First-principles data

According to RPBE on r2SCAN geometries, the recoil ejection of OH from the surface of initially bare amorphous HfO2, then modified (added HF: 2.5 per nm²) (kick along the outward normal to the group OH as a whole, which has 3 O-Hf bonds to the surface and whose O lies 1.76 Å below the highest atom, 1.19 nm² cell at 0 K) (remark: not checked against measurements; a learned potential made the glass) has an unrelaxed removal energy of neutral OH (all atoms fixed) of 5.64 eV. At the HSE06 on r2SCAN geometries level, the recoil ejection of SiF from the surface of initially bare Si(100), with buckled dimers (p(2×2)), then modified (added F: 5.1 per nm²) (kick along the outward normal to the group SiF as a whole, which has 3 Si-Si bonds to the surface and whose Si lies 1.51 Å below the highest atom, 1.18 nm² cell at 0 K) (remark: the same calculation in r2SCAN missed its lab check on differences between elements' cohesive energies) shows an unrelaxed removal energy of neutral SiF (all atoms fixed) of 6.23 eV. According to PBEsol on r2SCAN geometries, the recoil ejection of O from the surface of bare anatase TiO2(101) (kick 25° from the outward normal at a random open azimuth to the outermost O, which has 2 O-Ti bonds to the surface, 1.16 nm² cell at 0 K) (remark: not checked against measurements) has a frozen-geometry removal energy E_rem of neutral O of 8.99 eV. At the r2SCAN level, the recoil ejection of AlF2 from the surface of amorphous Al2O3 with fluorine, reconstructed (whole-group outward normal kick of AlF2 (shared ligands counted), surface bonds 4 Al-O + 2 F-Al, Al depth 2.99 Å below the highest atom, 1.11 nm² cell at 0 K) (remark: not checked against measurements; a learned potential made the glass) shows an unrelaxed removal energy of neutral AlF2 (all atoms fixed) of 13.09 eV. At the r2SCAN+rVV10 on r2SCAN geometries level, the recoil ejection of Si from the surface of reconstructed variant of OH-bearing amorphous SiO2 (kick along the outward normal to the Si atom and not to its ligands, which has 4 Si-O bonds to the surface or its ligands and lies 2.57 Å below the highest atom, 1.45 nm² cell at 0 K) (remark: not checked against measurements; a learned potential made the glass) shows a frozen-geometry removal energy E_rem of neutral Si of 21.20 eV. According to r2SCAN+rVV10 on r2SCAN geometries, the recoil ejection of MoF from the surface of clean Mo(100) surface after addition of 7.6 F/nm² (kick along the outward normal to the group MoF as a whole with ligands that it shared with its neighbours, which has 8 Mo-Mo and 1 F-Mo bonds to the surface and whose Mo lies 1.60 Å below the highest atom, 0.79 nm² cell at 0 K) (remark: the same calculation in r2SCAN missed its lab check on differences between elements' cohesive energies) has an unrelaxed removal energy of neutral MoF (all atoms fixed) of 7.47 eV. At the r2SCAN level, the recoil ejection of CuCl from the surface of clean Cu(111) surface after addition of 18.2 Cl/nm² (CuCl with its shared ligands kicked outward normal to the surface, its Cu bonded to 1 surface Cu and 3 surface Cl atoms, its Cl atoms making 2 bonds to surface Cu, Cu 1.75 Å under the uppermost atom, 0.66 nm², 0 K) (remark: this method missed its lab check on differences between elements' cohesive energies) shows an unrelaxed removal energy of neutral CuCl (all atoms fixed) of 3.69 eV.